{"formula": "MnFeNi intermetallic", "sg": "P3m1", "case": "Fe_Mn[0], supercell of 27 atoms", "xc": "DFT (PBEsol)", "remark": "doubtful: the cells may be in different spin or electronic states, so their differences needn't come from the stated change", "density of states within about 0.4 eV of the Fermi level [states/eV per atom]": 1.387, "spin polarisation near the Fermi level [%]": 0.84, "net spin moment of the cell [μB]": 2.388, "largest spin moment on one atom [μB]": 0.973}
{"formula": "Ag2TaSbO6", "sg": "R-3", "xc": "PBE0", "theoretical band gap [eV]": 4.05}
{"formula": "NaZnSb", "sg": "P4/nmm", "case": "(100) surface, 8.8 Å film", "xc": "RPBE", "remark": "doubtful: it includes the strain energy of another functional's geometry", "surface energy [J/m2]": 0.36}
{"formula": "SiO2", "case": "(110)-cut slab, ~11 Å thick", "xc": "HSE06 hybrid DFT", "theoretical band gap [eV]": 5.46}
{"formula": "platinum oxide PtO2", "sg": "P63mc", "case": "2D form, layer count 3", "xc": "PBE0@PBE", "remark": "doubtful", "electron affinity [eV]": 4.82}
{"formula": "CdIn2O4", "sg": "I41/amd", "case": "Sb substituting for Cd, 1 in 4", "xc": "optB88-vdW", "remark": "doubtful: it includes the strain energy of another functional's geometry", "substitution energy [eV]": 1.56}
{"formula": "HfZr", "sg": "R-3m", "xc": "DFT (PBEsol)", "theoretical band gap [eV]": 0.00}
{"formula": "β-KBiS2", "case": "(11-20) face, 4.2 Å thick", "xc": "DFT (PBE)", "surface energy [J/m2]": 0.20}
{"formula": "rutile RhO2", "case": "O_i[0], supercell of 24 atoms", "xc": "AM05", "density of states within about 0.4 eV of the Fermi level [states/eV per atom]": 0.545}
{"formula": "HfZr5Au2Ag", "sg": "Fmm2", "case": "(100) surface, 4.6 Å film", "xc": "SevenNet-0 (machine-learned potential)", "surface energy [J/m2]": 1.37}
{"formula": "PtFe intermetallic", "sg": "C2/m", "case": "Va_Pt[0], 32-atom supercell, Fe-rich conditions", "xc": "r2SCAN meta-GGA", "remark": "doubtful: it includes the strain energy of another functional's geometry", "defect formation energy [eV]": 1.59}
{"formula": "RhCo intermetallic", "sg": "R-3m", "case": "(11-20) face, 6.6 Å thick", "xc": "DFT (PBE)", "density of states within about 0.2 eV of the Fermi level [states/eV per atom]": 1.415, "spin polarisation near the Fermi level [%]": -30.78, "largest spin moment on one atom [μB]": 2.003}
{"formula": "columbite TiO2", "case": "(100) face, 11.3 Å thick", "xc": "r2SCAN meta-GGA", "surface energy [J/m2]": 1.47, "lab value": "TiO2 (rutile, P42/mnm): mean surface energy 2.2 J/m² (calorimetry)"}
{"formula": "Ta3MoWC5", "sg": "Imm2", "xc": "DFT (PBE)", "mean distance from W to its 6 nearest neighbours [Å]": 2.213}
{"formula": "Ga6AsN5", "sg": "P31m", "case": "Si substituting for Ga (site 2 of 3), 1 in 18", "xc": "MACE-MPA-0+D3(BJ) (machine-learned potential)", "substitution energy [eV]": -0.89}
{"formula": "Nb3AlCN3", "sg": "Pmm2", "case": "P_C, substitution level 1/4", "xc": "r2SCAN meta-GGA", "density of states within about 0.4 eV of the Fermi level [states/eV per atom]": 0.327}
{"formula": "SiGe", "sg": "Imm2", "case": "(110) face, 3.4 Å layer with hydrogen surface passivation", "xc": "DFT (PBE)", "ionization energy [eV]": 4.98}
{"formula": "zincblende CuI", "case": "(110) face, 18.9 Å thick", "xc": "DFT (PBEsol)", "theoretical band gap [eV]": 1.38, "lab value": "bulk CuI (γ, F-43m): band gap 3.1 eV (direct)"}
{"formula": "gallium aluminum nitride GaAlN2", "sg": "R-3m", "case": "(11-20) face, 7.4 Å thick", "xc": "MACE-MPA-0 (machine-learned potential)", "surface energy [J/m2]": 1.90}
{"formula": "palladium nickel silicide PdNiSi", "sg": "P31m", "case": "Ga_Si (next to 3 Ni and 6 Pd), substitution level 1/9", "xc": "r2SCAN meta-GGA", "density of states within about 0.4 eV of the Fermi level [states/eV per atom]": 0.277}
{"formula": "zirconium sulfide ZrS", "sg": "Pmmn", "case": "biaxially strained by +1% in the (100) plane", "xc": "r2SCAN meta-GGA", "density of states within about 0.4 eV of the Fermi level [states/eV per atom]": 0.569}
{"formula": "cobalt hafnium zirconium silicide Co4HfZrSi4", "sg": "P4/mmm", "case": "Al_Co, 12.5% Al-doped", "xc": "DFT (PBE)", "density of states within about 0.4 eV of the Fermi level [states/eV per atom]": 0.551}
{"formula": "calcium gold silver antimonide Ca2AuAgSb4", "sg": "P-4m2", "case": "Ca_Sb[0] (site 1 of 3), 32-atom supercell, referenced to the pure elements", "xc": "SevenNet-l3i5 (machine-learned potential)", "remark": "doubtful: it relaxed to a cell whose proportions differ from the given one's by over 8%", "defect formation energy [eV]": -0.46}
{"formula": "lithium aluminum bromide LiAlBr4", "sg": "Cmmm", "xc": "HSE06@PBE", "theoretical smallest direct gap [eV]": 3.667}